Simulation summary

corundum (alumina), C_O center, defect formation energy minimized over growth conditions by r2SCAN with HSE06 band edges (remark: further charges may be stable) => charge-state +3 formation energy (EF at the VB maximum) -3.14 eV, charge-state +2 formation energy (EF at the VB maximum) -0.78 eV, charge-state +1 formation energy (EF at the VB maximum) 1.91 eV, charge-state 0 formation energy (EF at the VB maximum) 4.97 eV, charge-state -1 formation energy (EF at the VB maximum) 8.57 eV, charge-state -2 formation energy (EF at the VB maximum) 14.43 eV
orthorhombic MgSiN2 in Pna21, N vacancy, site 4a at 0.11 0.16 0.42 by hybrid DFT (HSE06) => E(+2/+3) - E_VBM 0.64 eV, E_CBM - E(+2/+3) 4.89 eV, E(+1/+2) - E_VBM 0.82 eV, E_CBM - E(+1/+2) 4.71 eV, E(0/+1) - E_VBM 3.65 eV, E_CBM - E(0/+1) 1.88 eV
SrCaP2 in P-62m, O on P's site, site 2e at 0 0 0.19 by r2SCAN+rVV10 with HSE06 band edges => E(−1/0) - E_VBM 0.06 eV, E_CBM - E(−1/0) 1.07 eV
BaIrGe3(101) surface in I4mm, top layer Ba, then Ge and Ir by DFT (r2SCAN) => workfunction 1.82 eV